With r2SCAN meta-GGA, we obtain for tetragonal Cs4CrTe4(110) surface (No. 121) (10.6 Å film) an E_vac − E_VBM of 3.79 eV.
Calculations on the point defect Ag(Mg) (6-fold site) in hexagonal Mg2Mo3O8 (No. 186) (1 in 4) with r²SCAN+rVV10 (remark: doubtful: a label or description may not fit the structure that was computed) yield a calculated widest band gap in the vicinity of the Fermi level of 0.765 eV and a calculated HOMO-LUMO gap of 0.000 eV.
Calculations on Cd substituting for Ta in Ta3Sn (Pm-3n) (1 in 24) with PET-MAD-S 1.6 (machine-learned potential) yield a ΔE_sub of 1.11 eV.
Calculations on SnCd3S4 (I-42m) with HSE06 hybrid DFT yield a theoretical density of 4.407 g/cm3, a ⟨d_NN⟩ of 2.587 angstrom, an a-axis length of 6.049 angstrom, a lattice parameter c of 12.03 angstrom and an average distance d_avg from Cd to the 4 nearest atoms of 2.564 angstrom.
With HISS, we obtain for triclinic La6CN2(110) surface (No. 2) (12.4 Å film) (remark: doubtful: it includes the strain energy of another functional's geometry) a γ_surf of 0.74 J/m^2.
Calculations on monoclinic Fr2Na3Br5(010) surface (No. 12) (7.0 Å film) with HSE06 hybrid DFT yield an electron affinity χ of 1.80 eV.
Calculations on rhombohedral Pt3Cu5 (No. 166) with r2SCAN meta-GGA yield a density of states within about 0.4 eV of the Fermi energy of 0.486 states/eV per atom.
Calculations on Ta4Cr (I4/m) with SCAN+rVV10 yield a calculated band gap of 0.00 eV.